Computed values

According to DFT-LDA, InGa3AsSb3 [Amm2] has a formation energy of -0.15 eV per atom.
According to r²SCAN, Co4IrRhSi2 [P-4m2] (remark: doubtful: it relaxed to a cell whose proportions differ from the given one's by over 8%) has a formation energy of -0.32 eV per atom.
According to GGA-PBEsol, tetragonal CaSnNb$_{2}$O$_{8}$ [No. 119] has a formation energy of -2.41 eV per atom.
According to PET-OMat-S (machine-learned potential), orthorhombic Sc$_{5}$As$_{4}$Te [No. 71] has a formation energy of -1.34 eV per atom.
According to RPA@r2SCAN, orthorhombic TaMoAsP [No. 44] has a formation energy of -0.64 eV per atom.
At the r2SCAN-L level, orthorhombic Ta$_{5}$C$_{6}$ [No. 65] (remark: doubtful: it includes the strain energy of another functional's geometry) shows a formation energy of -0.28 eV per atom.
At the rSCAN level, rhombohedral Na$_{2}$Li$_{2}$SrP$_{2}$ [No. 166] (remark: doubtful: it includes the strain energy of another functional's geometry) shows a formation energy of -0.82 eV per atom.
According to DFT-LDA, tetragonal AgY$_{3}$As$_{2}$Te$_{2}$ [No. 115] (remark: doubtful: it includes the strain energy of another functional's geometry) has a formation energy of -0.84 eV per atom.
According to MS-PBEl, hexagonal NbMoSeTe$_{3}$ [No. 187] (remark: doubtful: it includes the strain energy of another functional's geometry) has a formation energy of -0.45 eV per atom.
At the PET-MAD-S 1.6 (machine-learned potential) level, hexagonal YPdTl [No. 189] shows a formation energy of -0.74 eV per atom.
At the r²SCAN level, tetragonal MgSn$_{5}$O$_{6}$ [No. 99] (remark: doubtful: it includes the strain energy of another functional's geometry) shows a formation energy of -1.60 eV per atom.
According to r²SCAN, hexagonal SrCuSb [No. 194] has a formation energy of -0.84 eV per atom.
According to AM05, rhombohedral TaVCo$_{3}$Cu [No. 160] (remark: doubtful: it includes the strain energy of another functional's geometry) has a formation energy of -0.07 eV per atom.
At the HSE level, hexagonal Na$_{3}$Ba$_{3}$As$_{2}$Bi [No. 189] shows a formation energy of -0.97 eV per atom.
According to DFT-LDA, TiCo2CuAlGa [Pmm2] (Pmm2 order with 0% unlike pairs) (remark: doubtful: it includes the strain energy of another functional's geometry) has a formation energy of -0.41 eV per atom.
According to rVV10, triclinic C$_{4}$H$_{6}$Cl$_{10}$Ge$_{4}$ [No. 2] has a formation energy of -0.61 eV per atom.